Task: estimate the HSE06 at r2SCAN's lattice result for the point defect F_{O} in monoclinic hafnium oxide (C1-symmetric defect at the 3-fold O site, q = +1).
Answer: mean F–Hf distance (defect F to 2 Hf neighbours) 2.169 angstrom